DFT results

* rhombohedral Ti<sub>2</sub>Ni<sub>2</sub>GeSi (R3m): HSE06 (remark: without LO-TO splitting) maximum zone-center phonon frequency (no LO-TO splitting) 363 1/cm